Computed values

tetragonal CrNi4 in I4/m, No. 87, using the WNi4 cell parameters
functional: TM
theoretical electronic band gap: 0.0 eV

cubic IrPdCuAl in F-43m, No. 216, +0.5% uniaxial deformation along [110]
functional: WC
theoretical electronic band gap: 0.0 eV

monoclinic SrSe3 in Pc, No. 7
functional: GGA-PBEsol
theoretical electronic band gap: 0.3 eV

tetragonal Rb3CdH5 in I4/mcm, No. 140, ε_biax = +2.4% in the (001) plane, all other strains zero
functional: GGA-PBEsol
theoretical electronic band gap: 3.0 eV

cubic Hf4Au4InGa3 in P-43m, No. 215, at 3 GPa
functional: HSE
theoretical electronic band gap: 0.8 eV

Rb2Ga2SiGe in P-6m2, +3% biaxial strain in the (0001) plane, other dimensions held
functional: PBEsol+SOC
remark: doubtful: the gap is so narrow that the bands may be crossed or inverted
theoretical electronic band gap: 0.1 eV

orthorhombic thallium(I) orthovanadate in Imm2, No. 44, -1.5% uniaxial deformation along [100]
functional: GW (G0W0 from HSE06)
remark: doubtful: the step to a band edge, which was taken from another method's bands, may not hold here
theoretical electronic band gap: 3.8 eV

BeZnPb2N4 in I-4
functional: M06-SX
theoretical electronic band gap: 0.6 eV